Simulation summary

cubic MgLa3O (Pm-3m) by DFT-PBEsol (remark: without LO-TO splitting) → highest optical phonon frequency at Γ 342 cm⁻¹
monoclinic CaZrGeO5 (C2/c), +0.8% biaxial strain in the (001) plane by DFT (r2SCAN) (remark: without LO-TO splitting) → highest optical phonon frequency at Γ 852 cm⁻¹